DFT results

Within DFT (r2SCAN), antipolar orthorhombic (Pbca) Hf0.5Zr0.5O2 with Ga on 12.5% of the cation sites and compensating vacancies on 3.12% of the O sites (stress-free, one quasi-random Hf14Zr14Ga4O62 cell) (remark: not checked against measurements) is found to have a smallest of the three pseudocubic lattice parameters of 5.012 Å, a median of the three pseudocubic lattice parameters of 5.063 Å and a longest pseudocubic axis of 5.205 Å.
Within DFT (r2SCAN), β-Ga2O3 (C2/m) with Hf on 1.67% of the Ga sites (6.3×10²⁰ cm⁻³) (periodic array of neutral dopants, site beside 6 O, at the undoped r2SCAN lattice, no spin-orbit coupling) (remark: the same calculation in HSE06 missed its lab check) is found to have an optical mass for E ∥ a in the rigid-band model of the undoped crystal at matched electron density of 0.398 m0, a rigid-band optical effective mass of the undoped host along the b axis at the same electron density of 0.391 m0 and an optical effective mass perpendicular to the ab plane of the undoped host in the rigid-band approximation at the same electron concentration of 0.382 m0.
Within HSE06 ΔSCF, a Si atom (bonded to 1 F at 1.59 Å and 3 C at 1.86 to 1.87 Å; bonded to the added F; 0.8 Å into the 4H-SiC from the interface at the Si face (0001) of 4H-SiC) at a Si dangling bond (backed by three C) with added F (charge 0; 0.1 Å into the 4H-SiC from the interface at the Si face (0001) of 4H-SiC) in a stack of SiO2 on the polar faces of 4H-SiC (model 2) (remark: atoms' shifts narrowly missed their lab check; one small model of the interface; the frozen core made Si's shifts 12% too large in test molecules) is found to have a Si 2p core-level shift relative to the mean binding energy inside defect-free 4H-SiC of 0.72 eV.
The reaction HCOOH → O2CH* + H* (by O-H scission) on Cu(111) (clean surface) (0.88 nm² cell) was studied in optB88-vdW//r2SCAN+rVV10 (remark: r2SCAN+rVV10 missed its lab check on barriers), where its activation barrier relative to the adsorbed state equals 0.65 eV and its transition-state energy referenced to the reactants at infinite separation equals 0.20 eV.
Within HSE06 ΔSCF on r2SCAN geometries, an O atom (neighbours Ga at 1.85 Å (which has 4 O), Ga at 1.87 Å (4 O), Zn at 1.96 Å (4 O)) in amorphous InGaZnO4 of low density (5.53 g/cm³) (defect-free, quenched sample 4) (remark: not checked against measurements; a learned potential made the glass) is found to have an E$_B$(O 1s) − ⟨E$_B$(O 1s, defect-free film)⟩ of 0.65 eV.
Within RPBE//rev-vdW-DF2, the dissociation step *Al(C$_2$H$_5$)$_3$Cl → *Al(C$_2$H$_5$)$_2$Cl + *C$_2$H$_5$ on the (110) facet of NiAl terminated by both Al and Ni is found to have a barrier height from the adsorbed reactant to the transition state of 0.38 eV.
Within hybrid DFT (HSE06), a carbon substitutional adjacent to interstitial oxygen in Si (in its lowest form at each charge) is found to have a ΔE$_f$ (q = 0) at a hydrostatic volume change ΔV/V$_0$ = -1.5% of -132 meV, a ΔE$_f$ (q = 0) at a hydrostatic volume change ΔV/V$_0$ = +1.5% of 126 meV, a formation energy relative to the unstrained crystal at -2% biaxial strain in the (001) plane, most stable orientation, defect charge 0 of -244 meV, a formation energy relative to the unstrained crystal at +2% biaxial strain in the (001) plane, most stable orientation, defect charge 0 of 182 meV, an E$_{form}$(ε = -1%) − E$_{form}$(ε = 0), uniaxial σ ∥ [110], q = 0, lowest-energy orientation of -105 meV and an E$_{form}$(ε = +1%) − E$_{form}$(ε = 0), uniaxial σ ∥ [110], q = 0, lowest-energy orientation of -4 meV.
gaseous Al(SiH3)Cl⁺ (singlet, cation of: chloro(silyl)aluminium) was studied in ωB97X-D3(BJ), where its distance between the aluminum and silicon atoms equals 2.450 Å, its distance between the aluminum and chlorine atoms equals 2.017 Å and its Cl–Al–Si angle equals 180 deg.
Hafnium on the magnesium site in normal spinel MgAl$_2$O$_4$ was studied in DD-RSH-CAM, where its emission FWHM at room temperature for hole capture in charge state +1 equals 0.86 eV.
Within r2SCAN+rVV10, the polar Pca2₁ phase of HfO$_2$ with 3.12 cat.% Si and 3.12 cat.% Sn (stress-free, one quasi-random Hf30SiSnO64 cell) is found to have a density (ρ) of 10.248 g/cm³ and an ω$_{eff}$ of the polar phonons of 297 cm-1.
The band of the N-H stretch of hydrogen-bonded NH bonded to two Si (2 modes per cell) at the reacting site after the step N-H* + SiMe2(NMe2)2 → N-SiMe(NMe2)2* + CH4 on β-Si$_3$N$_4$(0001) with 6.0 NH$_2$/nm² and 6.0 NH/nm² (1.5 nm² cell) was studied in rev-vdW-DF2 (remark: the product may have lower forms), where its mean bond length ⟨r⟩ of the stretching bonds equals 1.035 Å.
Within PBE0-D3(BJ)/SMD//B3LYP-D4, the aqueous oxidation of the Si-Si bond of SiH3-SiH3 (a cluster model of silicon) by H2O2 with F⁻ (3 further explicit waters, etchant at 1 mol/L, its parts already together, multistep oxidation) (remark: this method missed its lab check) is found to have a complexation free energy at 25 °C (reactant complex minus separated reactants) of 24.1 kJ/mol, a ΔG$_{TS1}$ vs. isolated reactants (Si–O bond making plus 2 H transfers, T = 25 °C) of 66.9 kJ/mol, a Gibbs free energy of the intermediate (adduct) relative to the separated reactants at 25 °C of 66.3 kJ/mol, a free energy of the second transition state (Si–O bond forming, Si–Si and O–O bonds breaking, hydrogen transfer) with respect to the isolated reactants at 25 °C of 90.2 kJ/mol and a free energy of the product complex with respect to the isolated reactants at 25 °C of -460.9 kJ/mol.